DFT results

Hf3Zr3ReBi2 in No. 189 by anisotropic Eliashberg theory in PBEsol → superconducting transition temperature from anisotropic Eliashberg theory 11.1 K
LaZn2 in No. 74 by anisotropic Eliashberg theory in PBEsol → superconducting transition temperature from anisotropic Eliashberg theory 4.0 K